r2SCAN+rVV10 gives a loss peak (mostly the O-H stretch of OH bonded to La) in the infrared difference spectrum (after less before, reacting groups only, field normal to the surface, 20 cm-1 line width) of the step La-O-H* + HfCl4 → La-O-HfCl3* + HCl (earlier: LaCp3 binds at O-H and loses Cp as CpH, then H2O replaces the grafted group's Cp with OH, releasing CpH (twice)) on hydroxylated α-cristobalite SiO2(101) (single silanols, 4.9 OH/nm²) (1.6 nm² cell) (remark: not checked against measurements; other bonds also changed, which the equation doesn't show; the product may have lower forms) an IR int. loss (normalized per cell, height-matched single line) of 48 km/mol.